| Compound | Symmetry | System | Method | Remark | Net magnetic moment [μB/atom] | lab value |
|---|---|---|---|---|---|---|
| CdMn3O7 | R-3 | - | DFT (r2SCAN) | - | 0.82 | - |
| hexagonal Fe2AsBr | P-6m2 | spins ferromagnetic | DFT (LDA) | - | 0.89 | - |
| monoclinic Fe6ZnSn | P2/m | - | TPSS | - | 1.88 | - |
| monoclinic Mn5SbO12 | C2/m | +3.6% biaxial strain in the (001) plane, other dimensions held | PBE+D3(BJ) | - | 0.78 | - |
| Mn3SnC | Pm-3m | - | LAK | - | 1.76 | saturation moment per atom = 0.42 μB (perovskite, ferromagnetic, per Mn atom) |
| spinel CoRh2O4 | - | - | DFT (LDA) | - | 0.43 | - |
| RbMnBi | P4/nmm | - | DFT (PBE) | - | 0.00 | - |
| VW2NbS8 | P3m1 | +2.25% biaxial strain in the (0001) plane, other dimensions held | PBE+D3(BJ) | - | 0.08 | - |
| SbFeO3 | R3c | spins ferromagnetic | DFT (r2SCAN) | - | 0.92 | - |
| tetragonal Fe5B2Ge | I4/mcm | - | DFT (PBEsol) | - | 1.14 | - |
| orthorhombic VSe2 | Imma | - | AM05 | - | 0.33 | - |
| hexagonal NbMnFe4 | P-6m2 | - | DFT (PBE) | - | 1.66 | - |
| NiRh2O4 | Fd-3m | - | DFT (PBEsol) | not the ground state | 0.00 | - |
| FeSbS2Te2 | P-6m2 | - | DFT (PBEsol) | - | 0.23 | - |
| tetragonal Sr2RuNbO6 | I4/m | +0.75% biaxial strain in the (001) plane | DFT (PBE) | - | 0.08 | - |
| MnIr6Ni5 | P4/mmm | - | vdW-DF-cx | - | 0.07 | - |